Computed values

Within TM, RbKPtTe2 (Imm2) (remark: doubtful) is found to have a direction-averaged hole mass mh (harmonic mean) of 1.562 m_e.